Computed values

| crystal | space group | theory | remark | highest zone-center phonon [cm⁻¹] |
|---|---|---|---|---|
| AgZn2OH3 | P4/mmm | MACE-MPA-0 (machine-learned potential) | without LO-TO splitting | 922 |